Task: estimate the HSE06 result for NbAg3S3Se [#160].
Answer: energy of formation -0.58 eV per atom

Q: What does r²SCAN give for CoAgRu [#25]?
A: The density is 10.45 g/cm³, the mean distance to the nearest neighbour is 2.621 Å, the lattice constant a is 2.730 Å, the lattice constant b is 3.777 Å, the lattice constant c is 8.259 Å and the mean distance from the Ag site to its 12 nearest neighbours is 2.738 Å.

Q: What does HSE06 give for AlIn3P4 [#65]?
A: The density of states within about 0.2 eV of the Fermi level is 0.357 states/eV per atom.

Task: estimate the HSE06 result for Pb7STe6 [C2/m].
Answer: theoretical band gap 1.06 eV